Computed values

CH3CH2I(ads) → CH2CH2I(ads) + H(ads) on Ru(0001) with 1.3 nm⁻² of preadsorbed 2,4-dimethylpentadienyl, 1.59 nm² cell, dmpd: 2,4-dimethylpentadienyl by RPBE//rev-vdW-DF2 (remark: the saddle is mainly another motion than the bond's breaking; a reactant or product has no intact minimum; the clean surface's cell may differ in width; the clean surface's value is doubtful; further bonds break past the saddle) => transition-state energy relative to that on the clean surface, both referenced to the gas phase 0.28 eV
reaction HI* → H* + I* on Mo(110) precovered with 2.3 acac per nm², 1.75 nm² cell, acac: acetylacetonate by RPBE//rev-vdW-DF2 (remark: the layer has a lower arrangement that the search missed; the clean surface was searched harder than the layer; the saddle is mainly another motion than the bond's breaking; the clean surface's cell may differ in width; the clean surface's value is doubtful) => transition-state energy relative to that on the clean surface, both referenced to the gas phase 1.16 eV
dissociation of adsorbed IrF6 into adsorbed IrF5 and F on Si-precovered Ir(211) (3.7 Si atoms per nm²), A = 1.09 nm² by optB88-vdW//rev-vdW-DF2 (remark: the same calculation in rev-vdW-DF2 missed its lab check on clean surfaces' barriers; the clean surface was searched harder than the layer; the clean surface's value is doubtful; further bonds break past the saddle; it binds differently on the clean surface) => transition-state energy relative to that on the clean surface, both referenced to the gas phase -1.15 eV
the reaction Rh(acac)(cod)* → Rh(cod)* + acac* on Rh(111) precovered with 23.5 B per nm², 1.57 nm² cell, acac: acetylacetonate, cod: 1,5-cyclooctadiene by r²SCAN+rVV10//rev-vdW-DF2 (remark: the same calculation in rev-vdW-DF2 missed its lab check on clean surfaces' barriers; the layer has a lower arrangement that the search missed; the barrier may be far too high, as the path may not begin at the reactant's lowest pose; the saddle has no imaginary mode on a rigid slab; the surface itself rearranges; the search may have missed a lower arrangement of the layer; DFT didn't follow the whole path; the saddle is mainly another motion than the bond's breaking; the slab's lower magnetic state isn't used; it binds differently on the clean surface; the clean surface's value is doubtful) => transition-state energy relative to that on the clean surface, both referenced to the gas phase 0.67 eV